First-principles data

Task: estimate the LDA result for wurtzite-type ZnO containing Ce at 4.17% of cation sites and charge-balancing cation vacancies at 4.17% of cation sites (unstressed, disorder represented by a single Zn$_{44}$Ce$_2$O$_{48}$ quasirandom cell) (remark: not checked against measurements).
Answer: static permittivity perpendicular to c (at fixed strain) 10.72 and static permittivity along c (at fixed strain) 11.37

Q: What does r²SCAN+rVV10 give for wurtzite-type GaN containing 8.33 at.% substitutional phosphorus on an anion basis (no applied stress or strain, modeled with a Ga$_{48}$P$_4$N$_{44}$ cell) (remark: not checked against measurements)?
A: The static permittivity perpendicular to c (at fixed strain) is 10.15 and the static permittivity along c (at fixed strain) is 11.40.

Q: What does LDA give for Be-substituted wurtzite ZnO (8.33% cation-site substitution) ((0001) film, +3% epitaxial strain, one Zn$_{44}$Be$_4$O$_{48}$ SQS supercell) (remark: not checked against measurements)?
A: The static permittivity perpendicular to c (at fixed strain) is 9.78 and the static permittivity along c (at fixed strain) is 10.64.

Q: What does r2SCAN give for wurtzite GaN with Mg on 12.5% of the cation sites and Sn on 12.5% of the cation sites (stress-free, one quasi-random Ga36Mg6Sn6N48 cell) (remark: not checked against measurements)?
A: The static permittivity perpendicular to c (at fixed strain) is 10.14 and the static permittivity along c (at fixed strain) is 11.45.

Q: What does r²SCAN+rVV10 give for wurtzite-type GaN with strontium substituted on 8.33% and tin on 8.33% of the cation sites (unstressed, disorder represented by a single Ga$_{40}$Sr$_4$Sn$_4$N$_{48}$ quasirandom cell) (remark: not checked against measurements)?
A: The static permittivity perpendicular to c (at fixed strain) is 10.68 and the static permittivity along c (at fixed strain) is 11.94.